Relaxed structures from a DFT study of B on Ga's site at the Ga core of the Lomer edge dislocation in GaAs (F-43m)

They can include metastable forms and reference structures, such as a clean host or a free molecule. Learned potentials proposed many of the starting structures, and made any amorphous part.

The defect in the dipole's cell (As280BGa279), relaxed in r2SCAN:
560
Lattice="19.9079 -20.1493 -2.0116 19.9108 20.1493 1.9971 0 0 16.0337" pbc="T T T"
As 10.615 -5.196 -0.246
Ga 8.678 -6.607 -0.054
Ga 12.553 -6.607 -0.056
Ga 19.949 -18.002 -0.008
As 22.047 -16.57 -0.009
As 18.073 -16.509 -0.007
Ga 20.44 -12.251 -0.007
Ga 24.432 -12.289 -0.009
Ga 16.541 -12.135 -0.004
Ga 12.629 -11.976 -0.005
As 26.511 -10.888 -0.01
As 18.532 -10.755 -0.006
As 22.454 -10.815 -0.009
As 10.615 -10.671 -0.004
As 14.633 -10.671 -0.005
Ga 16.502 -6.57 -0.005
Ga 20.364 -6.474 -0.01
Ga 24.376 -6.469 -0.01
Ga 28.468 -6.379 -0.011
Ga 32.583 -6.38 -0.012
As 6.719 -5.231 -0.003
As 14.511 -5.231 -0.005
As 18.35 -5.034 -0.009
As 22.315 -5.026 -0.009
As 26.355 -4.975 -0.01
As 34.695 -4.975 -0.012
As 30.525 -4.855 -0.011
Ga 9.404 -1.29 -0.034
Ga 11.827 -1.29 -0.034
Ga 5.563 -0.826 -0.001
Ga 15.668 -0.825 -0.006
Ga 1.545 -0.742 -0.001
Ga 19.686 -0.742 -0.008
Ga 23.724 -0.697 -0.009
Ga 37.326 -0.697 -0.014
Ga 27.817 -0.619 -0.01
Ga 33.234 -0.619 -0.012
Ga 10.615 -4.021 1.904
As 19.553 -19.402 1.998
Ga 18.288 -15.091 1.998
Ga 22.258 -15.146 1.995
As 20.33 -13.675 1.996
As 24.351 -13.749 1.992
As 16.473 -13.513 2
Ga 18.527 -9.362 1.998
Ga 22.453 -9.369 1.995
Ga 26.499 -9.398 1.994
Ga 10.615 -9.316 1.992
Ga 14.597 -9.294 1.978
As 8.637 -7.96 1.962
As 12.593 -7.96 1.961
As 16.576 -7.933 1.999
As 20.468 -7.9 1.995
As 24.463 -7.931 1.994
As 28.511 -7.878 1.994
Ga 6.842 -3.871 1.999
Ga 14.389 -3.87 1.997
Ga 18.16 -3.624 1.997
Ga 22.13 -3.595 1.996
Ga 26.22 -3.519 1.994
Ga 34.831 -3.519 1.993
Ga 30.526 -3.36 1.993
As 8.784 -2.515 1.994
As 12.447 -2.515 1.994
As 5.122 -2.217 2.002
As 16.109 -2.216 1.997
As 20.049 -2.147 1.997
As 24.058 -2.116 1.996
As 36.992 -2.116 1.991
As 28.223 -2.022 1.994
As 32.828 -2.022 1.992
Ga 8.195 1.877 1.989
Ga 13.037 1.877 1.985
Ga 4.057 2.091 2.002
Ga 17.176 2.091 1.995
Ga 21.192 2.147 1.996
Ga 25.128 2.208 1.996
Ga 35.924 2.208 1.99
Ga 28.792 2.683 1.994
Ga 32.259 2.684 1.992
As 10.616 3.091 1.995
As 6.251 3.445 1.993
As 14.981 3.445 1.99
As 19.094 3.579 1.996
As 23.068 3.64 1.997
As 26.769 3.935 1.994
As 34.282 3.935 1.992
As 30.526 4.28 1.994
Ga 8.601 7.713 2.001
Ga 12.633 7.712 2
Ga 16.709 7.86 1.999
Ga 20.702 7.897 1.997
Ga 24.601 8.013 1.997
Ga 28.512 8.173 1.993
As 10.617 9.239 2
As 14.63 9.261 1.999
As 18.687 9.333 1.998
As 22.609 9.394 1.996
As 26.508 9.477 1.996
Ga 24.64 13.579 1.996
Ga 16.767 13.68 1.999
Ga 20.777 13.675 1.995
As 18.827 15.123 1.997
As 22.791 15.115 1.995
Ga 19.946 -18 4.003
As 22.044 -16.568 4
As 18.07 -16.505 4.004
Ga 20.438 -12.252 4.001
Ga 24.434 -12.295 3.999
Ga 16.529 -12.121 3.997
Ga 12.628 -11.966 4
As 26.512 -10.89 3.998
As 18.53 -10.754 4.002
As 22.455 -10.818 3.999
As 10.615 -10.658 3.999
As 14.621 -10.647 3.989
Ga 8.645 -6.661 3.997
Ga 12.585 -6.661 3.995
Ga 16.499 -6.564 4.003
Ga 20.368 -6.476 4
Ga 24.378 -6.47 3.999
Ga 28.468 -6.38 3.998
Ga 32.582 -6.38 3.997
As 10.615 -5.332 3.957
As 6.726 -5.227 4.005
As 14.504 -5.227 4.003
As 18.356 -5.037 4.001
As 22.319 -5.028 4
As 26.357 -4.976 3.998
As 34.693 -4.976 3.996
As 30.525 -4.855 3.997
Ga 9.399 -1.252 4.002
Ga 11.832 -1.252 4.002
Ga 5.553 -0.828 4.006
Ga 15.678 -0.828 4.002
Ga 1.539 -0.742 4.008
Ga 19.693 -0.742 4.002
Ga 23.728 -0.697 4
Ga 37.323 -0.696 3.995
Ga 27.819 -0.618 3.999
Ga 33.232 -0.618 3.997
As 7.753 0.517 4.005
As 13.478 0.518 4.002
As 3.678 0.691 4.008
As 17.553 0.691 4.001
As 21.587 0.747 4.001
As 25.623 0.82 4.001
As 35.429 0.821 3.995
As 29.282 1.347 3.999
As 31.77 1.347 3.998
Ga 10.616 4.621 4.002
Ga 6.408 4.893 4.001
Ga 14.825 4.893 3.997
Ga 18.883 5.003 4.001
Ga 22.853 5.057 4.002
Ga 26.681 5.309 3.999
Ga 34.371 5.309 3.996
Ga 30.526 5.581 3.998
As 8.583 6.204 4.003
As 12.65 6.204 4.002
As 16.789 6.4 4
As 20.812 6.474 4.001
As 24.668 6.636 4.001
As 28.517 6.841 3.999
As 32.535 6.841 3.997
Ga 10.617 10.743 4.005
Ga 14.643 10.752 4.004
Ga 18.689 10.779 4.002
Ga 22.614 10.787 4
Ga 26.544 10.855 3.979
As 16.679 12.218 4.003
As 20.673 12.249 4
As 24.565 12.216 4
As 12.631 12.271 4.004
Ga 22.982 16.525 4.001
Ga 19.013 16.554 4.003
As 21.093 18.002 4.001
As 19.553 -19.404 6.006
Ga 18.281 -15.081 6.006
Ga 22.257 -15.146 6.006
As 20.328 -13.674 6.005
As 24.35 -13.748 6.006
As 16.465 -13.497 6.007
Ga 18.529 -9.359 6.006
Ga 22.455 -9.37 6.003
Ga 26.5 -9.398 6.002
Ga 10.615 -9.323 6.008
Ga 14.615 -9.317 6.007
As 8.616 -7.996 6.009
As 12.614 -7.995 6.008
As 16.578 -7.932 6.007
As 20.471 -7.901 6.004
As 24.464 -7.932 6.003
As 28.512 -7.879 6.002
Ga 10.615 -4.031 6.008
Ga 6.841 -3.868 6.009
Ga 14.39 -3.868 6.008
Ga 18.162 -3.626 6.005
Ga 22.131 -3.596 6.004
Ga 26.221 -3.52 6.002
Ga 34.83 -3.52 6
Ga 30.526 -3.361 6.001
As 8.788 -2.519 6.008
As 12.442 -2.519 6.009
As 5.119 -2.217 6.011
As 16.112 -2.217 6.006
As 20.05 -2.148 6.005
As 24.059 -2.117 6.004
As 36.991 -2.117 5.999
As 28.223 -2.022 6.002
As 32.828 -2.022 6.001
Ga 8.184 1.899 6.011
Ga 13.048 1.9 6.007
Ga 4.053 2.093 6.012
Ga 17.18 2.093 6.005
Ga 21.195 2.149 6.006
Ga 25.13 2.21 6.005
Ga 35.922 2.211 6
Ga 28.793 2.686 6.003
Ga 32.259 2.686 6.002
As 10.616 3.097 6.009
As 6.241 3.457 6.011
As 14.991 3.457 6.007
As 19.097 3.581 6.006
As 23.071 3.643 6.008
As 26.77 3.938 6.004
As 34.281 3.938 6.002
As 30.526 4.283 6.004
Ga 8.6 7.709 6.009
Ga 12.633 7.709 6.008
Ga 16.707 7.854 6.006
Ga 20.704 7.897 6.005
Ga 24.612 8.028 5.998
Ga 28.514 8.182 5.999
As 10.617 9.236 6.009
As 14.63 9.259 6.007
As 18.686 9.33 6.006
As 22.611 9.396 6.004
As 26.519 9.502 5.989
Ga 24.643 13.586 6.003
Ga 16.765 13.679 6.007
Ga 20.774 13.672 6.005
As 18.823 15.121 6.006
As 22.785 15.112 6.004
Ga 19.948 -18.001 8.009
As 22.046 -16.57 8.01
As 18.071 -16.506 8.007
Ga 20.437 -12.25 8.009
Ga 24.431 -12.288 8.008
Ga 16.528 -12.12 8.017
Ga 12.627 -11.966 8.015
As 26.511 -10.888 8.007
As 18.529 -10.753 8.01
As 22.452 -10.815 8.008
As 10.615 -10.657 8.018
As 14.621 -10.647 8.025
Ga 8.646 -6.661 8.022
Ga 12.585 -6.66 8.02
Ga 16.499 -6.563 8.011
Ga 20.368 -6.477 8.009
Ga 24.378 -6.47 8.007
Ga 28.468 -6.38 8.006
Ga 32.582 -6.38 8.005
As 6.726 -5.227 8.014
As 14.504 -5.227 8.012
As 18.356 -5.037 8.01
As 22.319 -5.028 8.008
As 26.357 -4.976 8.006
As 34.693 -4.976 8.005
As 30.525 -4.856 8.005
Ga 9.399 -1.253 8.015
Ga 11.832 -1.253 8.016
Ga 5.553 -0.828 8.016
Ga 15.678 -0.828 8.011
Ga 1.539 -0.743 8.016
Ga 19.692 -0.743 8.01
Ga 23.728 -0.697 8.008
Ga 37.323 -0.697 8.003
Ga 27.819 -0.619 8.007
Ga 33.233 -0.619 8.005
As 7.753 0.517 8.016
As 13.478 0.517 8.013
As 3.678 0.69 8.017
As 17.553 0.691 8.01
As 21.587 0.745 8.009
As 25.623 0.819 8.009
As 35.429 0.82 8.003
As 29.282 1.345 8.006
As 31.77 1.346 8.005
Ga 10.616 4.621 8.015
Ga 6.407 4.894 8.02
Ga 14.826 4.894 8.017
Ga 18.885 5.004 8.011
Ga 22.861 5.067 8.009
Ga 26.683 5.315 8.007
Ga 34.369 5.316 8.005
Ga 30.526 5.588 8.006
As 8.582 6.204 8.016
As 12.65 6.204 8.014
As 16.791 6.401 8.014
As 20.813 6.475 8.01
As 24.676 6.652 8.008
As 28.518 6.85 8.007
As 32.534 6.851 8.005
Ga 10.617 10.743 8.012
Ga 14.642 10.751 8.011
Ga 18.687 10.778 8.01
Ga 22.612 10.79 8.008
Ga 26.526 10.832 8.007
As 16.678 12.217 8.011
As 20.67 12.248 8.009
As 24.564 12.217 8.007
As 12.63 12.271 8.012
Ga 22.98 16.523 8.009
Ga 19.011 16.553 8.01
As 21.092 18.001 8.009
As 10.615 -5.331 8.06
As 19.557 -19.404 10.014
Ga 18.288 -15.091 10.012
Ga 22.257 -15.144 10.013
As 20.329 -13.674 10.013
As 24.348 -13.743 10.011
As 16.472 -13.512 10.013
Ga 18.527 -9.361 10.014
Ga 22.452 -9.367 10.013
Ga 26.499 -9.396 10.011
Ga 10.615 -9.316 10.025
Ga 14.597 -9.293 10.035
As 16.576 -7.933 10.014
As 20.467 -7.899 10.015
As 24.462 -7.93 10.012
As 28.511 -7.877 10.011
Ga 6.842 -3.871 10.02
Ga 14.389 -3.871 10.019
Ga 18.16 -3.624 10.014
Ga 22.13 -3.596 10.012
Ga 26.22 -3.519 10.01
Ga 34.831 -3.52 10.009
Ga 30.526 -3.361 10.01
As 8.784 -2.515 10.023
As 12.447 -2.516 10.024
As 5.122 -2.217 10.02
As 16.109 -2.217 10.015
As 20.048 -2.148 10.014
As 24.058 -2.117 10.012
As 36.992 -2.117 10.008
As 28.222 -2.022 10.011
As 32.828 -2.022 10.009
Ga 8.195 1.877 10.032
Ga 13.037 1.877 10.029
Ga 4.056 2.091 10.023
Ga 17.176 2.091 10.016
Ga 21.193 2.148 10.012
Ga 25.129 2.209 10.012
Ga 35.923 2.21 10.006
Ga 28.793 2.685 10.009
Ga 32.259 2.685 10.008
As 10.616 3.092 10.022
As 6.251 3.446 10.027
As 14.981 3.445 10.024
As 19.094 3.579 10.015
As 23.069 3.642 10.011
As 26.77 3.937 10.009
As 34.281 3.937 10.007
As 30.526 4.282 10.008
Ga 8.6 7.713 10.018
Ga 12.634 7.713 10.017
Ga 16.711 7.861 10.015
Ga 20.705 7.899 10.014
Ga 24.613 8.029 10.018
Ga 28.514 8.183 10.014
As 10.617 9.239 10.017
As 14.631 9.261 10.016
As 18.689 9.334 10.016
As 22.612 9.396 10.012
As 26.52 9.502 10.025
Ga 24.643 13.586 10.012
Ga 16.765 13.679 10.015
Ga 20.774 13.672 10.014
As 18.823 15.121 10.014
As 22.785 15.111 10.013
As 8.637 -7.96 10.056
As 12.593 -7.96 10.055
Ga 10.616 -4.022 10.114
Ga 19.948 -18.001 12.018
As 22.045 -16.568 12.017
As 18.072 -16.508 12.017
Ga 20.439 -12.251 12.017
Ga 24.432 -12.288 12.016
Ga 16.54 -12.135 12.017
Ga 12.629 -11.976 12.021
As 26.511 -10.888 12.015
As 18.532 -10.755 12.018
As 22.454 -10.815 12.016
As 10.615 -10.671 12.021
As 14.633 -10.671 12.018
Ga 16.502 -6.57 12.018
Ga 20.364 -6.473 12.019
Ga 24.376 -6.469 12.016
Ga 28.468 -6.379 12.015
Ga 32.583 -6.379 12.014
As 6.72 -5.231 12.022
As 14.511 -5.231 12.021
As 18.349 -5.034 12.02
As 22.315 -5.026 12.017
As 26.355 -4.975 12.015
As 34.695 -4.976 12.013
As 30.525 -4.855 12.014
Ga 5.563 -0.826 12.023
Ga 15.668 -0.826 12.018
Ga 1.545 -0.742 12.024
Ga 19.686 -0.741 12.018
Ga 23.725 -0.697 12.016
Ga 37.326 -0.696 12.011
Ga 27.817 -0.619 12.015
Ga 33.234 -0.618 12.013
As 7.766 0.491 12.047
As 13.464 0.491 12.044
As 3.683 0.688 12.027
As 17.548 0.688 12.02
As 21.583 0.746 12.017
As 25.62 0.819 12.016
As 35.431 0.82 12.011
As 29.282 1.346 12.013
As 31.77 1.346 12.012
Ga 10.616 4.627 12.021
Ga 6.404 4.902 12.023
Ga 14.829 4.902 12.019
Ga 18.884 5.005 12.018
Ga 22.854 5.058 12.016
Ga 26.681 5.309 12.015
Ga 34.371 5.309 12.012
Ga 30.526 5.581 12.013
As 8.582 6.208 12.022
As 12.651 6.208 12.021
As 16.793 6.406 12.019
As 20.813 6.475 12.018
As 24.668 6.637 12.014
As 28.517 6.841 12.014
As 32.535 6.842 12.012
Ga 10.617 10.745 12.022
Ga 14.643 10.753 12.021
Ga 18.69 10.781 12.02
Ga 22.614 10.788 12.016
Ga 26.544 10.855 12.036
As 16.679 12.219 12.02
As 24.565 12.216 12.015
As 12.631 12.272 12.021
As 20.674 12.25 12.02
Ga 22.982 16.524 12.017
Ga 19.013 16.554 12.019
As 21.093 18.001 12.018
Ga 8.677 -6.608 12.073
Ga 12.553 -6.607 12.072
Ga 9.404 -1.29 12.051
Ga 11.827 -1.29 12.051
As 10.615 -5.198 12.264
As 19.557 -19.404 14.021
Ga 18.288 -15.091 14.022
Ga 22.257 -15.144 14.021
As 20.329 -13.674 14.021
As 24.348 -13.743 14.02
As 16.473 -13.512 14.023
Ga 18.532 -9.363 14.023
Ga 22.454 -9.369 14.021
Ga 26.5 -9.397 14.02
Ga 10.615 -9.329 14.025
Ga 14.626 -9.33 14.024
As 8.606 -8.016 14.026
As 12.624 -8.016 14.025
As 16.581 -7.936 14.024
As 20.471 -7.9 14.022
As 24.464 -7.93 14.02
As 28.511 -7.878 14.019
B 10.615 -4.011 14.025
Ga 6.912 -3.886 14.026
Ga 14.319 -3.886 14.025
Ga 18.112 -3.622 14.022
Ga 22.11 -3.595 14.021
Ga 26.213 -3.519 14.019
Ga 34.838 -3.52 14.017
Ga 30.526 -3.362 14.018
As 8.991 -2.721 14.025
As 12.24 -2.722 14.025
As 5.196 -2.221 14.028
As 16.035 -2.221 14.023
As 20.014 -2.151 14.022
As 24.044 -2.118 14.02
As 37.006 -2.118 14.016
As 28.218 -2.023 14.019
As 32.832 -2.023 14.017
Ga 8.185 1.905 14.027
Ga 13.047 1.905 14.024
Ga 4.055 2.094 14.029
Ga 17.178 2.094 14.022
Ga 21.192 2.148 14.021
Ga 25.128 2.208 14.021
Ga 35.924 2.209 14.015
Ga 28.792 2.683 14.018
Ga 32.259 2.684 14.017
As 10.616 3.101 14.025
As 6.242 3.461 14.027
As 14.99 3.46 14.024
As 19.095 3.581 14.022
As 23.069 3.64 14.021
As 26.77 3.935 14.019
As 34.282 3.935 14.017
As 30.526 4.28 14.017
Ga 8.601 7.714 14.026
Ga 12.633 7.714 14.025
Ga 16.709 7.86 14.023
Ga 20.702 7.898 14.022
Ga 24.601 8.014 14.018
Ga 28.512 8.173 14.019
As 10.617 9.239 14.026
As 14.63 9.262 14.025
As 18.688 9.333 14.023
As 22.609 9.394 14.02
As 26.508 9.478 14.019
Ga 24.64 13.579 14.019
Ga 16.767 13.68 14.025
Ga 20.778 13.675 14.025
As 18.827 15.123 14.023
As 22.792 15.115 14.024
As 7.766 0.491 16.007
As 13.464 0.491 16.004
As 3.683 0.688 16.031
As 17.548 0.688 16.024
As 21.582 0.745 16.024
As 25.62 0.818 16.025
As 35.432 0.819 16.019
As 29.281 1.345 16.023
As 31.77 1.345 16.022
Ga 10.616 4.626 16.03
Ga 6.404 4.902 16.032
Ga 14.829 4.902 16.028
Ga 18.884 5.005 16.027
Ga 22.854 5.058 16.026
Ga 26.68 5.308 16.024
Ga 34.372 5.308 16.021
Ga 30.526 5.579 16.022
As 8.582 6.208 16.03
As 12.651 6.208 16.029
As 16.793 6.406 16.028
As 20.812 6.475 16.026
As 24.668 6.637 16.024
As 28.516 6.838 16.023
As 32.535 6.839 16.021
Ga 10.617 10.744 16.03
Ga 14.642 10.752 16.029
Ga 18.687 10.78 16.028
Ga 22.61 10.787 16.025
Ga 26.515 10.819 16.024
As 16.678 12.218 16.028
As 20.671 12.249 16.026
As 24.561 12.213 16.024
As 12.631 12.272 16.029
Ga 23.03 16.527 16.026
Ga 19.032 16.555 16.027
As 21.127 17.998 16.026
